{"formula": "indium monophosphide", "sg": "F4̄3m, #216", "case": "CTB on (111), a rotation twin, repeated every 34 Å", "xc": "HSE06 on r²SCAN geometries", "remark": "not checked against measurements", "computed band gap without the fault [eV]": 1.350}
{"formula": "O_i defect in amorphous In-Ga-Zn oxide, cation ratio In:Ga:Zn = 5:1:6", "case": "at a site where it rests at charge 0 as a peroxide ion, with O bonded to Zn at 2.15 Å, In at 2.26 Å, Zn at 2.45 Å, and O bonded to Zn at 2.01 Å, In at 2.23 Å, Ga at 2.32 Å", "xc": "HISS", "remark": "a learned potential made the glass; not checked against measurements, and a related check on crystals missed; a single hole may be bound too weakly; one site in one model; includes a lasting rearrangement of the glass", "effective correlation energy U [eV]": -1.84}